Calculated properties

Task: estimate the r2SCAN+SOC result for L12 PtAu3 (space group Pm-3m) (remark: doubtful: it includes the strain energy of another functional's geometry).
Answer: alloy formation energy referenced to the Fm$\bar{3}$m phases of platinum and gold 28.71 meV/atom